First-principles data

rev-vdW-DF2 run on CH2CCH adsorbed on Al/Cu-terminated θ-CuAl2(101) finished: shortest bond from adsorbate C to surface Al = 2.01 Å, shortest bond from adsorbate C to surface Cu = 2.13 Å, C-H bond length within the adsorbate = 1.10 Å, longest C-C bond length within the adsorbate = 1.49 Å
rev-vdW-DF2 run on CH2C(CH2)N* on Al/Cu-terminated η2-CuAl(001), Miller indices in the b < c < a setting finished: shortest bond from adsorbate C to surface Al = 2.04 Å, shortest bond from adsorbate N to surface Al = 1.84 Å, shortest bond from adsorbate N to surface Cu = 2.04 Å, C-H bond length within the adsorbate = 1.10 Å, longest C-C bond length within the adsorbate = 1.47 Å, C-N bond length within the adsorbate = 1.33 Å
rev-vdW-DF2 run on CHNH adsorbed on Al-terminated NiAl(100) finished: shortest bond from adsorbate C to surface Al = 2.04 Å, shortest bond from adsorbate N to surface Al = 1.99 Å, C-H bond length within the adsorbate = 1.10 Å, C-N bond length within the adsorbate = 1.53 Å, N-H bond length within the adsorbate = 1.03 Å
rev-vdW-DF2 run on cyclo[C(CH2)CHCHCHCH] on ZrAl3(110) (D0₂₃ phase), Al-terminated finished: shortest bond from adsorbate C to surface Al = 2.11 Å, longest C-C bond length within the adsorbate = 1.50 Å